Computed values

monoclinic Ga2In2Sr3 (C2/m) by DFT-r2SCAN → interband ε2 (0.5 eV) 21, interband ε2 (0.75 eV) 28, interband ε2 (1 eV) 20, interband ε2 (1.25 eV) 22, interband ε2 (1.5 eV) 18, interband ε2 (2 eV) 18
La2MgAl3 (R-3m) by DFT-r2SCAN → bulk modulus 61 GPa